DFT results

InGaZnO4 in the amorphous phase, O atom (bonded to 2 In and 1 Ga; 3.71 Å from the defect) at an O vacancy holding two H (charge +2; as one H on metal and a hydroxyl; the missing O was bonded to 2 In, 1 Ga and 1 Zn; nearest metals In at 2.0 Å, Zn at 2.1 Å, Ga at 2.3 Å, In at 2.8 Å and Zn at 3.2 Å) / r2SCAN meta-GGA (remark: not checked against measurements; a learned potential made the glass; without the cell's charged background, about 0.2 eV higher per unit of positive charge; with the core hole its sign may differ) / O 1s binding energy shift in the initial-state approximation, relative to the O mean in the pristine film 0.15 eV / initial-state O 1s core-level shift (CLS) from the same atom's binding energy in the pristine structure 0.04 eV